Task: estimate the PBE result for FePt (iron platinum) (R$\bar{3}$m, #166) (AFM, alternating (11$\bar{2}$0) planes).
Answer: D(E) averaged from about 0.4 eV below to about 0.4 eV above E$_{F}$ 1.263 states/eV per atom and maximum site-projected spin moment 2.955 μ_B
As measured, FePt (CuAuI type, P4/mmm) has an ordered moment of 2.8 μB (for Fe, 300 K, ordered, moment parallel to c, neutron diffraction).

Task: estimate the PET-MAD-S 1.6 (machine-learned potential) result for Hf2Ni2Sn (P4/mbm) (+2.25% uniaxial strain along [100], other dimensions held).
Answer: E$_{strain}$ 4.916 meV/atom and applied uniaxial stress (σ > 0 for tension) 4.108 GPa

Q: What does LDA give for WTaS$_{2}$Se$_{2}$ (P$\bar{6}$m2, #187)?
A: The formation enthalpy is -0.89 eV/atom.

Task: estimate the PET-OMat-S (machine-learned potential) result for TiCoNiSi6 (P3m1).
Answer: atomic volume 14.2 Å3/atom